SCAN predicts that GaIn₃N₇Sc₃ (space group R3m) (+2.25% equibiaxial strain in (0001), other strain components zero) has a hole effective mass (harmonic mean over directions) of 0.495 m_0. DFT (r2SCAN) gives Mg₂O₆TiZr (space group P4/mmm) (remark: doubtful) a hole effective mass (harmonic mean over directions) of 1.609 m_0. DFT-PBEsol gives TiSi3O8 (space group P-4m2) (remark: doubtful) a hole effective mass (harmonic mean over directions) of 1.534 m_0. WC gives InGa2AlO6 (space group R3) (remark: doubtful) a hole effective mass (harmonic mean over directions) of 1.630 m_0. DFT (r2SCAN) gives InKP₂S₇ (space group C2) a hole effective mass (harmonic mean over directions) of 1.030 m_0. PW91 gives As₃Ga₄P (space group P3m1) (at 4.5 GPa) a hole effective mass (harmonic mean over directions) of 0.137 m_0. mBJ predicts that GeO₆Si₂ (space group C2) (remark: doubtful) has a hole effective mass (harmonic mean over directions) of 3.972 m_0. DFT-PBEsol gives LuO₉Ta₃ (space group P2₁/m) (-0.75% isotropic strain within the (100) plane) (remark: doubtful) a hole effective mass (harmonic mean over directions) of 1.121 m_0. DFT (r2SCAN) predicts that O₉Pb₃Sn₂Zr (space group Cmmm) (remark: doubtful) has a hole effective mass (harmonic mean over directions) of 0.619 m_0. PBE+D4 predicts that a nanosheet of Al₂GaIn₃Se₄Te₂ has a hole effective mass (harmonic mean over directions) of 0.270 m_0. DFT-PBE gives Ge₂O₆Ti (space group C2) (remark: doubtful) a hole effective mass (harmonic mean over directions) of 4.055 m_0. GLLB-SC gives a sheet of GeBi2Te4 (-0.8% uniaxial strain in its plane, at right angles to a shortest lattice vector) (remark: doubtful: the k-points may have missed a band edge, or a crossing of bands) a hole effective mass (harmonic mean over directions) of 0.519 m_0.